GGA-PBEsol predicts that Ag2Ru5 in I4/mmm has a formation energy of 0.2 eV per atom.

PET-OMat-S (machine-learned potential) predicts that LaGd2In3 in P4/mmm (remark: doubtful: it relaxed to a cell whose proportions differ from the given one's by over 8%) has a formation energy of -0.5 eV per atom.

optB88-vdW gives RbKCd2Sb2 in P-3m1 (remark: doubtful: it includes the strain energy of another functional's geometry) a formation energy of -0.5 eV per atom.

BEEF-vdW predicts that Ge3SSeTe4 in P3m1 (remark: doubtful: it relaxed to a cell whose proportions differ from the given one's by over 8%) has a formation energy of 0.0 eV per atom.

DFT-LDA predicts that NiCu2Ag in P2/m (remark: doubtful: it includes the strain energy of another functional's geometry) has a formation energy of 0.2 eV per atom.

r2SCAN meta-GGA predicts that LaRh2Zn4 in I4/mmm has a formation energy of -0.4 eV per atom.

MACE-MPA-0 (machine-learned potential) gives NiAgPb4 in P4/mmm a formation energy of 0.1 eV per atom.

GGA-PBEsol gives Pb2SSe in C2/m a formation energy of -0.5 eV per atom.

r2SCAN+rVV10 predicts that BeAg2PbTe4 in I-42m (remark: doubtful: it includes the strain energy of another functional's geometry) has a formation energy of -0.1 eV per atom.

PET-OMat-S (machine-learned potential) predicts that YAl2S3 in P-3m1 has a formation energy of -0.9 eV per atom.

GGA-PBEsol predicts that CdGa4Sb4Se in R3m has a formation energy of -0.2 eV per atom.

rVV10 gives AlSiTe3 in P-31m a formation energy of -0.2 eV per atom.